Simulation summary

Compound	Space group	Case	Theory	Atomic volume [A^3/atom]
Sc6Al2CO	Fm-3m	-	r²SCAN	17.4
AlLaTe2	P1	-	r²SCAN	29.8
Sn2Ca2SiP	P4mm	-	GGA-PBEsol	25.6
Mo3Nb5	P4/mmm	P = 4.5 GPa	r²SCAN	16.6